DFT results

* bare W(110), reaction C8H18O3P* + H2 → OctPO3H2 + H* at a full inhibitor layer of octylphosphonic acid (bound by OctPO3H2 → PC8H18O3* + ½ H2; 5.4 per nm²), 1.48 nm² cell, gas at 10 Pa: transition-state theory on rev-vdW-DF2//r2SCAN+rVV10 (remark: r2SCAN+rVV10 missed its lab check on layers' densities and losses) Arrhenius activation energy of the reaction from the adsorbed state (250 °C) 0.99 eV, log10 of the rate constant of the reaction from the adsorbed state in s⁻¹ (250 °C) 3.3, Arrhenius activation energy of desorption of the gaseous product (250 °C) 1.61 eV, log10 of the rate constant of desorption of the gaseous product in s⁻¹ (250 °C) 8.5, log10 of the reaction probability per collision (250 °C) -16.8
* bare cubic TaN(100), distorted, reaction MoOCl4 → MoOCl3* + Cl*, at a gas pressure of 10 Pa, in a 1.54 nm² simulation cell: transition-state theory on rev-vdW-DF2//r2SCAN+rVV10 (remark: this method missed its lab check on sticking probabilities; a bond of the adsorbed molecule is much longer than in the gas; a structure isn't fully relaxed; its electronic state is in doubt; other bonds change too; the ideal slab's distortion is peculiar to this cell) Arrhenius activation energy of the reaction from the adsorbed state (250 °C) 0.43 eV, log10 of the rate constant of the reaction from the adsorbed state in s⁻¹ (250 °C) 8.6
* Ru(0001)-(2×2)-O (0.25 ML, hcp sites), reaction HfCp(NMe2)3 → C11H22HfN3* + H* (by C-H scission, on the surface's metal atoms; HfCp(NMe2)3 = (cyclopentadienyl)tris(dimethylamido)hafnium), at a gas pressure of 10 Pa, in a 1.01 nm² simulation cell: transition-state theory on r2SCAN+rVV10 (remark: this method missed its lab check on sticking probabilities; crowded by its periodic images; the adsorbed molecule has a nearly broken bond; with estimated vibrations) Arrhenius activation energy of the reaction from the adsorbed state (250 °C) 0.22 eV, log10 of the prefactor of the reaction from the adsorbed state in s⁻¹ (250 °C) 14.8, log10 of the rate constant of the reaction from the adsorbed state in s⁻¹ (250 °C) 12.7
* amorphous HfO2 with 6.7 OH per nm², carrying the product of O-H* + MoOF4 → O-MoOF3* + HF, reaction MoOF3* + H2 → MoHOF2* + HF, 1.19 nm² cell, gas at 10 Pa: transition-state theory on r2SCAN+rVV10 (remark: not checked against measurements; an unconfirmed saddle; one patch of a glass that a learned potential made; the precursor's own reaction is doubtful; with estimated vibrations) Arrhenius activation energy of the reaction from the adsorbed state (250 °C) 1.13 eV, log10 of the prefactor of the reaction from the adsorbed state in s⁻¹ (250 °C) 12.0, log10 of the rate constant of the reaction from the adsorbed state in s⁻¹ (250 °C) 1.0, log10 of the reaction probability per collision (250 °C) -14.4
* OH-terminated a-MoO3 (4.1 OH/nm²) as a model for molybdenum native oxide, reaction O-H* + MoO2Cl2 → O-MoO2Cl* + HCl at a full inhibitor layer of acetic acid (bound by AcOH + OH* → C2H3O2* + H2O; 4.1 per nm²), less one molecule per cell,, at a gas pressure of 10 Pa, in a 1.46 nm² simulation cell: transition-state theory on rev-vdW-DF2//r2SCAN+rVV10 (remark: not checked against measurements; a structure isn't fully relaxed; from a constrained structure, not a true saddle; one patch of a glass that a learned potential made; the reference layer relaxed to a lower form; with estimated vibrations) Arrhenius activation energy of the reaction from the adsorbed state (400 °C) 0.38 eV, log10 of the rate constant of the reaction from the adsorbed state in s⁻¹ (400 °C) 10.4, log10 of the reaction probability per collision (400 °C) -4.2
* clean copper (111) surface, reaction [C3H2N2]H* + HfCl4 → [C3H2N2]HfCl3* + HCl at a full inhibitor layer of imidazole (bound by imidazole → C3H3N2* + ½ H2; 6.1 per nm²), at a gas pressure of 10 Pa, in a 1.48 nm² simulation cell: transition-state theory on rev-vdW-DF2//r2SCAN+rVV10 (remark: not checked against measurements; with estimated vibrations) Arrhenius activation energy of the reaction from the adsorbed state (250 °C) 2.22 eV, log10 of the rate constant of the reaction from the adsorbed state in s⁻¹ (250 °C) -8.7, log10 of the reaction probability per collision (250 °C) -22.4
* Co native oxide surface model: wurtzite CoO(0001), 5.7 OH/nm², all bridging, reaction O-H* + MoO2Cl2 → O-MoO2Cl* + HCl at a full inhibitor layer of 3-hexyne (bound by hexyne + H* → C6H11*; 2.8 per nm²), at a gas pressure of 10 Pa, in a 1.40 nm² simulation cell: transition-state theory on HSE06-D3(BJ)//r2SCAN+rVV10 (remark: not checked against measurements; a higher saddle may lie on the way; an unconfirmed saddle; with estimated vibrations) Arrhenius activation energy of the reaction from the adsorbed state (400 °C) 1.05 eV, log10 of the rate constant of the reaction from the adsorbed state in s⁻¹ (400 °C) 4.1, log10 of the reaction probability per collision (400 °C) -10.4
* clean cobalt (0001) surface, reaction HfCp2Me2 → C12H15Hf* + H* (by C-H scission; HfCp2Me2 = bis(cyclopentadienyl)dimethylhafnium), at a gas pressure of 10 Pa, in a 0.84 nm² simulation cell: transition-state theory on optB88-vdW//r2SCAN+rVV10 (remark: r2SCAN+rVV10 missed its lab check on sticking probabilities; crowded by its periodic images) Arrhenius activation energy of the reaction from the adsorbed state (250 °C) 0.21 eV, log10 of the rate constant of the reaction from the adsorbed state in s⁻¹ (250 °C) 10.3, log10 of the reaction probability per collision (250 °C) 0.0
* amorphous SiO2 with 4.1×10¹⁴ OH/cm², reaction O-[C3H9Si]* + Ni(dmap)2 → O-Ni(dmap)* + [C3H9Si]dmap (Ni(dmap)2 = bis(1-dimethylamino-2-propoxo)nickel) at a full inhibitor layer of (dimethylamino)trimethylsilane (bound by SiMe3(NMe2) + H* → SiC3H9* + C2H7N; 2.8 per nm²), at a gas pressure of 10 Pa, in a 1.45 nm² simulation cell: transition-state theory on optB88-vdW//r2SCAN+rVV10 (remark: not checked against measurements; a higher saddle may lie on the way; crowded by its periodic images; one patch of a glass that a learned potential made; the slab has a lower form; with estimated vibrations) Arrhenius activation energy of the reaction from the adsorbed state (250 °C) 2.72 eV, log10 of the rate constant of the reaction from the adsorbed state in s⁻¹ (250 °C) -16.4
* amorphous Al2O3 surface with 7.2 F atoms per nm², reaction Ru(PhEt)(Et-chd) → Ru(PhEt)* + Et-chd (Ru(PhEt)(Et-chd) = (1-ethyl-1,4-cyclohexadiene)(ethylbenzene)ruthenium), at a gas pressure of 10 Pa, in a 1.11 nm² simulation cell: transition-state theory on r2SCAN+rVV10 (remark: this method missed its lab check on sticking probabilities; a higher saddle may lie on the way; a lower path may exist; crowded by its periodic images; one patch of a glass that a learned potential made; the saddle may be that of another motion; the slab has a lower form) Arrhenius activation energy of the reaction from the adsorbed state (250 °C) 2.34 eV, log10 of the prefactor of the reaction from the adsorbed state in s⁻¹ (250 °C) 15.6, log10 of the rate constant of the reaction from the adsorbed state in s⁻¹ (250 °C) -6.9, log10 of the reverse rate constant in s⁻¹ (250 °C) 9.6, log10 of the reaction probability per collision (250 °C) -13.0
* β-Si3N4(0001) terminated with 6.0 Cl/nm² and 6.0 NH/nm², reaction Cl* + Hf(NEtMe)4 → NEtMe* + HfCl(NEtMe)3 (Hf(NEtMe)4 = tetrakis(ethylmethylamido)hafnium), at a gas pressure of 10 Pa, in a 1.50 nm² simulation cell: transition-state theory on ωB97M-V//r2SCAN+rVV10 (remark: r2SCAN+rVV10 missed its lab check on sticking probabilities) Arrhenius activation energy of the reaction from the adsorbed state (250 °C) 2.40 eV, log10 of the rate constant of the reaction from the adsorbed state in s⁻¹ (250 °C) -14.8, log10 of the reverse rate constant in s⁻¹ (250 °C) -21.5, log10 of the reaction probability per collision (250 °C) -27.0
* Si(100)-(2×1), with one H on each dimer atom, reaction Si-H* + MoO2Cl2 → Si-Cl* + MoHO2Cl, 1.18 nm² cell, gas at 10 Pa: transition-state theory on HSE06-D3(BJ)//r2SCAN+rVV10 (remark: r2SCAN+rVV10 missed its lab check on sticking probabilities; a lower, reacted state exists) Arrhenius activation energy of the reaction from the adsorbed state (250 °C) 0.93 eV, log10 of the rate constant of the reaction from the adsorbed state in s⁻¹ (250 °C) 3.2, log10 of the reverse rate constant in s⁻¹ (250 °C) 7.2, log10 of the reaction probability per collision (250 °C) -8.3
* clean (100)-oriented TiN surface, reaction MoCl5 → MoCl4* + Cl* at a full inhibitor layer of iodoethane (bound by EtI → C2H5* + I*; 1.7 per nm²), less one molecule per cell,, at a gas pressure of 10 Pa, in a 1.78 nm² simulation cell: transition-state theory on rev-vdW-DF2//r2SCAN+rVV10 (remark: not checked against measurements; an unconfirmed saddle; its electronic state is in doubt; the inhibitors move aside, over an unknown barrier; with estimated vibrations) Arrhenius activation energy of the reaction from the adsorbed state (400 °C) 1.06 eV, log10 of the rate constant of the reaction from the adsorbed state in s⁻¹ (400 °C) 5.3, log10 of the reverse rate constant in s⁻¹ (400 °C) 3.7, log10 of the forward rate per site in s⁻¹, ignoring the reverse reaction (400 °C) 4.1
* Si0.5Ge0.5(100)-2×1 surface with one hydrogen atom bonded to each end of every dimer, reaction Ge-H* + SiCl4 → Ge-Cl* + SiHCl3, at a gas pressure of 10 Pa, in a 1.22 nm² simulation cell: transition-state theory on optB88-vdW//r2SCAN+rVV10 (remark: r2SCAN+rVV10 missed its lab check on sticking probabilities; one random arrangement of the alloy) Arrhenius activation energy of the reaction from the adsorbed state (250 °C) 1.36 eV, log10 of the rate constant of the reaction from the adsorbed state in s⁻¹ (250 °C) -1.0, log10 of the reverse rate constant in s⁻¹ (250 °C) -1.6, log10 of the reaction probability per collision (250 °C) -13.5
* hydroxylated m-ZrO2(-111) with 4.5 bridging OH/nm², reaction [C2H3O2]* + HfCl4 → Cl* + [C2H3O2]HfCl3* at a full inhibitor layer of acetic acid (bound by AcOH + OH* → C2H3O2* + H2O; 4.5 per nm²), less one molecule per cell,, at a gas pressure of 10 Pa, in a 1.33 nm² simulation cell: transition-state theory on r2SCAN+rVV10 (remark: not checked against measurements; a higher saddle may lie on the way; an unconfirmed saddle; with estimated vibrations) Arrhenius activation energy of the reaction from the adsorbed state (250 °C) 0.28 eV, log10 of the prefactor of the reaction from the adsorbed state in s⁻¹ (250 °C) 13.1, log10 of the rate constant of the reaction from the adsorbed state in s⁻¹ (250 °C) 10.4, log10 of the forward rate per site in s⁻¹, ignoring the reverse reaction (250 °C) 4.1
* amorphous WO3 with 4.1 OH/nm² (native-oxide model for W) after O-H* + MoO2Br2 → O-MoO2Br* + HBr, reaction MoO2Br* + H2 → MoHO2* + HBr, at a gas pressure of 10 Pa, in a 1.46 nm² simulation cell: transition-state theory on HSE06-D3(BJ)//r2SCAN+rVV10 (remark: not checked against measurements; one patch of a glass that a learned potential made) Arrhenius activation energy of the reaction from the adsorbed state (250 °C) 0.94 eV, log10 of the rate constant of the reaction from the adsorbed state in s⁻¹ (250 °C) 1.0, log10 of the reverse rate constant in s⁻¹ (250 °C) 10.8, Arrhenius activation energy of desorption of the gaseous product (250 °C) 0.35 eV, log10 of the rate constant of desorption of the gaseous product in s⁻¹ (250 °C) 10.8, log10 of the reaction probability per collision (250 °C) -11.3
* O-Ru(PhEt)(Et-chd·H)* on a-TiO2 (4.1 OH per nm²), formed by reaction of Ru(PhEt)(Et-chd) with O-H*, reaction Ru(PhEt)(Et-chd·H)* + H2 → RuH(PhEt)(Et-chd·H)* + H* (with that H on an atom that held the fragment), at a gas pressure of 10 Pa, in a 1.46 nm² simulation cell: transition-state theory on rev-vdW-DF2//r2SCAN+rVV10 (remark: not checked against measurements; a lower path may exist; one patch of a glass that a learned potential made; the precursor's own reaction is doubtful; with estimated vibrations) Arrhenius activation energy of the reaction from the adsorbed state (250 °C) 1.25 eV, log10 of the forward rate per site in s⁻¹, ignoring the reverse reaction (250 °C) -7.8
* amorphous Ta2O5 with 4.7 OH per nm², reaction C2H5O* + H2 → EtOH + H* at a full inhibitor layer of ethanol (bound by EtOH + OH* → C2H5O* + H2O; 4.7 per nm²), 1.27 nm² cell, gas at 10 Pa: transition-state theory on optB88-vdW//r2SCAN+rVV10 (remark: r2SCAN+rVV10 missed its lab check on layers' densities and losses; a higher saddle may lie on the way; an unconfirmed saddle; one patch of a glass that a learned potential made; the slab has a lower form; with estimated vibrations) Arrhenius activation energy of the reaction from the adsorbed state (250 °C) 1.27 eV, log10 of the rate constant of the reaction from the adsorbed state in s⁻¹ (250 °C) -0.6, log10 of the reaction probability per collision (250 °C) -17.7
* OH-terminated wurtzite ZnO(0001) with a bridging hydroxyl density of 5.6 nm⁻², reaction O-[C3H9Si]* + MoO2Cl2 → O-MoOCl2(O[C3H9Si])* at a full inhibitor layer of (dimethylamino)trimethylsilane (bound by SiMe3(NMe2) + H* → SiC3H9* + C2H7N; 2.8 per nm²), at a gas pressure of 10 Pa, in a 1.44 nm² simulation cell: transition-state theory on r2SCAN+rVV10 (remark: not checked against measurements; from a constrained structure, not a true saddle; other bonds change too; the polar slab has an unscreened field; the top may be a constrained point on the way into the layer; with estimated vibrations) Arrhenius activation energy of the reaction from the adsorbed state (400 °C) 0.92 eV, log10 of the prefactor of the reaction from the adsorbed state in s⁻¹ (400 °C) 11.2, log10 of the rate constant of the reaction from the adsorbed state in s⁻¹ (400 °C) 4.3, log10 of the reverse rate constant in s⁻¹ (400 °C) -3.4, log10 of the reaction probability per collision (400 °C) -11.1
* bare Pnma-NiSi(010) (b < a, c), reaction MoO2Cl2 → MoO2Cl* + Cl*, at a gas pressure of 10 Pa, in a 1.13 nm² simulation cell: transition-state theory on optB88-vdW//r2SCAN+rVV10 (remark: r2SCAN+rVV10 missed its lab check on sticking probabilities; a higher saddle may lie on the way; a structure isn't fully relaxed; includes a rearrangement of the surface; its electronic state is in doubt; the adsorbed molecule has a nearly broken bond; the path was followed in a higher electronic state; the saddle may be that of another motion; the slab has a lower form) Arrhenius activation energy of the reaction from the adsorbed state (250 °C) 1.16 eV, log10 of the rate constant of the reaction from the adsorbed state in s⁻¹ (250 °C) 1.3, log10 of the forward rate per site in s⁻¹, ignoring the reverse reaction (250 °C) 1.3
* bare Mo(110), reaction Al(iBu)3 → Al(iBu)2* + iBu* (Al(iBu)3 = triisobutylaluminium) at a full inhibitor layer of aniline (bound by aniline → C6H6N* + ½ H2; 2.6 per nm²), less one molecule per cell,, 1.54 nm² cell, gas at 10 Pa: transition-state theory on r2SCAN+rVV10 (remark: not checked against measurements; with estimated vibrations) Arrhenius activation energy of the reaction from the adsorbed state (250 °C) 0.27 eV, log10 of the prefactor of the reaction from the adsorbed state in s⁻¹ (250 °C) 11.9, log10 of the rate constant of the reaction from the adsorbed state in s⁻¹ (250 °C) 9.3, log10 of the reverse rate constant in s⁻¹ (250 °C) 7.5, log10 of the forward rate per site in s⁻¹, ignoring the reverse reaction (250 °C) 4.2